Calculated properties

| crystal | symmetry | theory | me* [m₀] |
|---|---|---|---|
| BaSr2MnS4 | Cmcm, #63 | r2SCAN+rVV10 | 0.72 |